DFT results

We ran rev-vdW-DF2 on Al(CH₃)₂Cl/Cu(111) (remark: this method missed its lab check on binding energies) and found that its harmonic free energy of adsorption at 10 Pa (200 °C) is 0.27 eV, its harmonic free energy of adsorption at 10 Pa (300 °C) is 0.52 eV and its harmonic free energy of adsorption at 10 Pa (400 °C) is 0.78 eV.